| Crystal | Space group | System | Method | Remark | Surface energy σ [J m-2] |
|---|---|---|---|---|---|
| δ-AuSn | P63/mmc | (10-10) surface, 15.3 Å film | DFT-r2SCAN | doubtful: it includes the strain energy of another functional's geometry | 0.59 |